Simulation summary

r²SCAN gives TiCuZn2 (F-43m) an average Bader volume of Ti of 10.6 Å³, an average Bader volume of Cu of 15.1 Å³ and an average Bader volume of Zn of 14.4 Å³. r²SCAN gives monoclinic Nb6C5 an average Bader volume of Nb of 12.7 Å³ and an average Bader volume of C of 11.7 Å³. r²SCAN predicts that SrPd3Si2 (P6/mmm, #191) has an average Bader volume of Sr of 18.0 Å³, an average Bader volume of Pd of 20.0 Å³ and an average Bader volume of Si of 14.3 Å³. r²SCAN predicts that LaScSn (I4/mmm, #139) has an average Bader volume of La of 27.8 Å³, an average Bader volume of Sc of 17.8 Å³ and an average Bader volume of Sn of 43.4 Å³. r²SCAN+U+rVV10 gives TbMnInBr6 (P-31c) an average Bader volume of Tb of 16.5 Å³, an average Bader volume of Mn of 12.4 Å³, an average Bader volume of In of 31.2 Å³ and an average Bader volume of Br of 39.4 Å³. r²SCAN+U gives weberite Na2NiCrF7 an average Bader volume of Na of 8.9 Å³, an average Bader volume of Ni of 8.6 Å³, an average Bader volume of Cr of 7.5 Å³ and an average Bader volume of F of 14.5 Å³. r²SCAN predicts that Y5Si4 (Pnma) has an average Bader volume of Y of 17.3 Å³ and an average Bader volume of Si of 31.0 Å³. r²SCAN gives orthorhombic PdSn an average Bader volume of Pd of 19.3 Å³ and an average Bader volume of Sn of 19.6 Å³.